Simulation summary

Task: estimate the DFT (r2SCAN) result for Er on Ge's site in rutile GeO2 (P42/mnm).
Answer: unpaired electron count excluding 4f shells at charge 0 1 and unpaired electron count excluding 4f shells at charge -1 0.0

Task: estimate the hybrid DFT (HSE06) result for the point defect V_Zn in zinc-blende ZnSe (net spin 1 μB at charge -1 and 0 μB at charge -2).
Answer: mass-weighted atomic displacement between the relaxed -1 and -2 charge states 3.53 amu^½ Å and largest atomic displacement between the -1 and -2 charge states 0.20 angstrom

Q: What does PBEsol on HSE06 geometries give for C on O's site next to In on Hf's site in monoclinic HfO2 (P21/c) (charge 0, spin 1/2, on the O site with 3 Hf at a mean 2.08 Å, about C1 symmetry, nucleus: In with 5 O at 2.05 to 2.42 Å and 1 C at 2.10 Å, part of the defect, 2.1 Å from the atom with the most spin) (remark: the isotropic part lacks core polarization)?
A: The ¹¹⁵In isotropic hyperfine constant is -365 MHz and the ¹¹⁵In anisotropic HF coupling A_aniso (A∥ = A_iso + 2A_aniso) is 5.90 MHz.

Q: What does PBEsol on HSE06 geometries give for the (C_Al + Mg_Al) complex in α-aluminum oxide (charge -1, spin 1/2, about C1 symmetry, nucleus: Al with 6 O at 1.82 to 2.12 Å, 3.18 Å from the atom with the most spin) (remark: the isotropic part lacks core polarization)?
A: The ²⁷Al Fermi contact coupling A_iso is 30.2 MHz and the ²⁷Al dipolar hyperfine coupling b (A_∥ = a_iso + 2b) is 2.17 MHz.

Q: What does DFT (r2SCAN) give for the tetragonal polymorph of HfO2 (P42/nmc) with 6.25% of its cation sites taken by Mg and 6.25% by Mo (stress-free, one quasi-random Hf28Mg2Mo2O64 cell) (remark: not checked against measurements; the tetragonal cell is distorted, and is tetragonal only on average)?
A: The average ion-clamped dielectric constant ε_∞ is 4.80.

Task: estimate the r²SCAN+rVV10 result for In_4/ZnO(10-10) (wurtzite, bare surface) (lowest flat-lying form).
Answer: shortest intracluster In–In distance 3.02 angstrom, min. distance to a surface oxygen atom 2.22 angstrom, Bader charge transfer from the cluster to the support (positive when the cluster loses electrons) 1.36 e, m_s of the cluster (Hirshfeld, net) 0.0 Bohr magnetons and metal–support adhesion energy of the whole cluster, with the free cluster held in its adsorbed shape (positive if bound) 5.55 eV

Q: What does r²SCAN+rVV10 give for the reaction Ge-Se + H2O → Ge-OH + H-Se of one molecule with one Ge-Se bond in amorphous GeSe2 (at one 2.4 Å bond picked for a low product, with the attacked Ge bonded to 4 Se, and the leaving Se to 1 Se and 1 Ge at an angle of 108° to the bond, at the transition state) (remark: a learned potential made the glass; a higher saddle may lie on the way)?
A: The Bader charge on Ge at the site of attack is 1.15 e, the Bader charge on the leaving Se atom is -0.31 e, the Bader charge q of the O from the incoming molecule is -1.26 e and the net Bader charge on the transferring H is 0.61 e.

Q: What does rev-vdW-DF2 give for an ordered monolayer of the carboxylic acid C13H26O2 (R-COOH → RCOO* + ½ H2, R = dodecyl) on bare Ir(111) surface (remark: this kind of calculation missed its lab check)?
A: The packing density with the lowest energy per molecule among 3.93, 4.49 and 5.24 is 4.49 molecules/nm².

Task: estimate the ωB97M-V/SMD//B3LYP-D4 result for the silicon nitride wet-etch step in which aqueous H3O⁺ breaks the Si-N bond of the model cluster SiF3-NHSiF3 by acid hydrolysis (3 further explicit waters, etchant at 1 mol/L, associative path) (remark: this method missed its lab check; probably too high, as the hydronium must stay beside the bond).
Answer: Gibbs free energy of the fourth transition state (Si-N bond cleavage) relative to the separated reactants at 25 °C 29.6 kJ mol⁻¹ and ΔG(separated reactants → product complex) at 25 °C 13.7 kJ mol⁻¹

Q: What does r²SCAN+rVV10 give for the band of the antisymmetric N-C stretch of CH3 bonded to N (mixed with the rock of CH3 bonded to N; one mode per cell) at the reacting site after the step Si-H* + Mo(NtBu)2(NMe2)2 → Si-Mo(NtBu)2(NMe2)* + HNMe2 on hydrogen-terminated silicon (100)-(2×1) with one hydrogen atom at each end of every dimer (1.2 nm² cell) (remark: the product may have lower forms)?
A: The avg. bond length (stretching bonds) is 1.454 angstrom, the Cartesian harmonic force constant k coupling the two atoms along their bond is 19.3 eV/Å² and the assigned motion's contribution to the vibrational band is 70 %.

Task: estimate the r²SCAN ΔSCF on r²SCAN+rVV10 geometries result for a Cl atom (bonded to Si; accepting an H bond from O) of intact adsorbed Si(nPr)Cl3 on ZrO2(-111) (monoclinic, hydroxylated, bridging OH at 4.5 nm⁻²) (coverage 0.75 per nm²) (remark: its lab check passed, but had no case like this; partly dissociated, with a bond stretched by over 18%; at best metastable, as a reacted form is lower; a bond of the surface opens).
Answer: Cl 2p3/2 BE (vs. E_vac of the adsorbate-free surface, one-point calibration to experiment) 203.04 eV

Q: What does LAK on r²SCAN geometries give for an O atom (bonded to 2 In and 2 Ga; to 1 In and 2 Ga without the defect; 3.68 Å from the defect) at an O vacancy (charge +2; the missing O was bonded to 2 Ga and 1 Zn; nearest metals Ga at 2.0 Å, Zn at 2.1 Å, Zn at 2.7 Å, Ga at 3.2 Å and Ga at 3.2 Å) in non-crystalline In–Ga–Zn oxide with [In]:[Ga]:[Zn] = 2:3:1 (remark: such values missed their lab check; a learned potential made the glass; includes a lasting rearrangement of the glass)?
A: The electric quadrupole coupling constant C_Q of the O-17 nucleus is -2.89 MHz.